Computed values

wurtzite ZnO (P63mc), Os on Zn's site, charge +1, spin 3/2, about Cs symmetry, nucleus: Os with 5 O at 1.96 to 2.25 Å, part of the defect and with the most spin
functional: PBEsol on HSE06 geometries
remark: transition-metal guests' couplings missed their lab check; the ground state is unsure; much of the isotropic part may be the PAW potential's error; the PAW potential made test molecules' isotropic parts too large; the orbital term is left out, and may be large; the isotropic part lacks core polarization
isotropic hyperfine parameter a of ¹⁸⁹Os: 139 MHz

tetragonal SrTiO3 (I4/mcm), Os on Ti's site, charge +2, spin 1, about C1 symmetry, nucleus: Os with 6 O at 1.87 to 1.96 Å, part of the defect and with the most spin
functional: HSE06
remark: transition-metal guests' couplings missed their lab check; much of the isotropic part may be the PAW potential's error; the PAW potential made test molecules' isotropic parts too large; some of the distortion may be the host's own; the orbital term is left out, and may be large; the isotropic part lacks core polarization; in a test radical the isotropic part was over 25% off the all-electron value
isotropic hyperfine parameter a of ¹⁸⁹Os: -323 MHz